DFT results

Calculations on a surface Si atom (bonded to 3 N, and to C of the adsorbate; 0.2 Å below the adsorbate-free surface's top heavy atom; Si-N 1.61 to 1.79 Å, Si-adsorbate C 1.95 Å) beside reacted hexafluorobutadiene (split into C2F3 (on N and Si), C2F2 (on N and Si) and F (on Si)) on beta-Si3N4 (0001) (clean surface) (areal coverage of 0.67 per square nanometer) with r2SCAN ΔSCF on r2SCAN+rVV10 geometries (remark: its lab check passed, but had no case like this; the surface is metastable, as it has a lower form; other products may be lower) yield a Si 2p3/2 core ionization energy (relative to the vacuum level of the surface with no adsorbate, calibrated using one experimental peak) of 106.26 eV, a Si 2p3/2 relative binding energy (substrate line set to zero) of -0.55 eV, an initial-state contribution to the Si 2p3/2 core-level shift relative to the substrate peak of -0.59 eV and a relaxation contribution to the Si 2p3/2 chemical shift with respect to the substrate peak of 0.04 eV. With PBEsol ΔSCF on r2SCAN+rVV10 geometries, we obtain for a surface Si atom (bonded to H and 2 Si, and to Ni of the adsorbate; 0.3 Å above the adsorbate-free surface's top heavy atom) beside the adsorbed product of the step Si-H* + NiCp2 → Si-Ni(C5H5)* + CpH on Si(100)-(2×1) with the dangling bond of every dimer atom saturated by one H (areal coverage of 0.85 per square nanometer) (remark: its lab check passed, but had no case like this; the product may have lower forms) a Si 2p3/2 core ionization energy (relative to the vacuum level of the surface with no adsorbate, calibrated using one experimental peak) of 104.29 eV and a Si 2p3/2 relative binding energy (substrate line set to zero) of 0.30 eV. With HSE06 ΔSCF on r2SCAN+rVV10 geometries, we obtain for a Si atom (in C3H9Si; bonded to 3 C, and to O of the surface) of reacted SiMe3F (split into C3H9Si (on O) and F (on Hf)) on hydroxylated m-HfO2(-111) slab with 2.3 singly coordinated and 2.3 bridge-bonded OH groups per nm² of surface (areal coverage of 0.76 per square nanometer) (remark: its lab check passed, but had no case like this; other products may be lower) a Si 2p3/2 core ionization energy (relative to the vacuum level of the surface with no adsorbate, calibrated using one experimental peak) of 106.50 eV. Calculations on a Si atom (in Cl3Si; bonded to 3 Cl, and to O of the surface) of reacted SiHCl3 (split into Cl3HOSi (with OH from the slab, with no bond to the surface) and H (on Si)) on Si0.5Ge0.5(100) with all dimers as OH–Si–Ge–H, alternating in orientation along the row (areal coverage of 0.82 per square nanometer) with r2SCAN ΔSCF on r2SCAN+rVV10 geometries (remark: its lab check passed, but had no case like this; one random arrangement of the alloy; other products may be lower) yield a Si 2p3/2 core ionization energy (relative to the vacuum level of the surface with no adsorbate, calibrated using one experimental peak) of 108.19 eV, a Si 2p3/2 relative binding energy (substrate line set to zero) of 4.55 eV, an initial-state contribution to the Si 2p3/2 core-level shift relative to the substrate peak of 2.48 eV and a relaxation contribution to the Si 2p3/2 chemical shift with respect to the substrate peak of 2.07 eV. Calculations on a Si atom (in C5H14OSbSeSi; bonded to 3 C and Se) of the adsorbed product of the step O-Sb(OEt)2* + Se(SiMe3)2 → O-Sb(OEt)(Se(SiMe3))* + SiMe3(OEt) (earlier: Sb(OEt)3 binds at O-H and loses OEt as EtOH) on α-cristobalite SiO2(101) surface with 4.9 single silanol groups per nm² (areal coverage of 0.61 per square nanometer) with PBEsol ΔSCF on r2SCAN+rVV10 geometries (remark: its lab check passed, but had no case like this; the product may have lower forms; less sure, as electrons probably drifted into a level that the hole pulls down) yield a Si 2p3/2 core ionization energy (relative to the vacuum level of the surface with no adsorbate, calibrated using one experimental peak) of 106.05 eV and a Si 2p3/2 relative binding energy (substrate line set to zero) of -2.35 eV.